Calculated properties

LAK on r2SCAN geometries gives an H atom (neighbours Zn at 1.70 Å (which has 4 O), Zn at 2.04 Å (4 O); nearest O at 2.28 and 2.31 Å) with the most spin in its sphere at interstitial H (charge 0; as H on metal; nearest metals Zn at 1.7 Å, Zn at 2.0 Å, In at 2.9 Å, In at 3.0 Å and In at 3.2 Å) in In-Ga-Zn oxide (amorphous, 3:1:1 metal atomic ratio) (remark: a learned potential made the glass; the structure isn't a minimum in HSE06; this form is never the stable one in HSE06) a s-like net spin within the atom's PAW radius of 0.243 electrons.